First-principles data

1. O interstitial defect in the vicinity of the orthorhombic Hf0.5Zr0.5O2(100)/a-Al2O3 interface, 4.1 Å into the amorphous Al2O3 from interface 1, bonded to 3 Al at charge 0, bonded to 3 Al at charge -2: DFT-HSE06 (remark: one site in one model; a metastable level; the defect moves or rebonds away from this site; its depth differs with its charge; this method missed its lab check) transition level above valence band of orthorhombic Hf0.5Zr0.5O2 (0/-1) 2.81 eV, transition level below conduction band of orthorhombic Hf0.5Zr0.5O2 (0/-1) 2.75 eV, transition level above valence band of amorphous Al2O3 (0/-1) 2.33 eV, transition level below conduction band of amorphous Al2O3 (0/-1) 3.11 eV